Compound	Space group	Case	Method	Remark	Formation energy [eV per atom]
Ti$_{6}$MoW$_{3}$Rh$_{2}$	I4mm	-	DFT-PBEsol	-	-0.31
In$_{4}$Al$_{2}$B$_{2}$Sb$_{5}$As$_{3}$	Imm2	-	DFT-r2SCAN	-	0.04
ZrVSe$_{4}$	P2/m	two-dimensional crystal, 1 ML	HSE06+D3(BJ)	doubtful: it includes the strain energy of another functional's geometry	-0.96
Ge2PtS2Te2	C2/m	sheet, 1 layer	rVV10	-	-0.21